First-principles data

Q: What does r2SCAN meta-GGA give for the Oᵢ–Si_{Y} complex in cubic yttrium oxide (remark: the host may rearrange around Si_Y–O_i(+3))?
A: The transition level above valence band (+3/+1) is 0.00 eV.

Task: estimate the HSE06 hybrid DFT result for the V_{N}–Si_{Ga} complex in wurtzite gallium nitride.
Answer: metastable transition level above valence band (+3/+2) 0.23 eV and metastable transition level below conduction band (+3/+2) 2.96 eV

Task: estimate the r2SCAN meta-GGA result for the BaFe₂IrO₈ (001) surface [No. 2] (top layer half a plane of Ba, then O).
Answer: outer atoms move out from slab middle (Ba) -0.24 Å

Q: What does r2SCAN with HSE06 band edges give for the point defect N_{O} in lithium niobate-type zinc metagermanate (at the allowed chemical potentials that minimize its formation energy)?
A: The formation energy with Fermi level in mid gap is 2.74 eV.